1. amorphous Ga-Zn oxide (Ga:Zn = 5:1), O atom (bonded to 2 Ga and 2 Zn at 1.89 to 2.11 Å), defect-free, quenched sample 8: r2SCAN (remark: such values missed their lab check; a learned potential made the glass) nuclear quadrupole coupling constant C_Q of ¹⁷O 3.51 MHz, EFG asymmetry parameter η 0.80
2. a-InGaZnO (In:Ga:Zn = 3:1:1), O atom (bonded to 1 In, 1 Ga and 1 Zn; 2.87 Å from the defect) at an O vacancy holding one H (charge +1; as H on metal; the missing O was bonded to 3 In; nearest metals In at 2.0 Å, In at 2.1 Å, In at 2.3 Å, Zn at 2.8 Å and Ga at 3.3 Å): HSE06 on r2SCAN geometries (remark: such values missed their lab check; a learned potential made the glass; includes a lasting rearrangement of the glass; the sign means little, as η is near 1) nuclear quadrupole coupling constant C_Q of ¹⁷O -5.19 MHz
3. amorphous In-Ga-O with In:Ga = 1:5, O atom (bonded to 1 In and 2 Ga at 1.81 to 2.10 Å), defect-free, quenched sample 6: r2SCAN (remark: such values missed their lab check; a learned potential made the glass) nuclear quadrupole coupling constant C_Q of ¹⁷O 5.01 MHz, EFG asymmetry parameter η 0.30
4. amorphous In-Ga-Zn oxide (In:Ga:Zn = 1:1:4), O atom (bonded to 1 In and 3 Zn; 3.49 Å from the defect) at interstitial H (charge -1; as a hydroxyl; nearest metals Zn at 2.3 Å, Zn at 2.5 Å, Zn at 2.5 Å, Zn at 2.6 Å and Ga at 2.9 Å): LAK on r2SCAN geometries (remark: such values missed their lab check; a learned potential made the glass; it may ionize in a larger cell; metals trap two of the electrons, and in HSE06 such forms are almost never as stable as charge +1; includes a lasting rearrangement of the glass) nuclear quadrupole coupling constant C_Q of ¹⁷O 1.79 MHz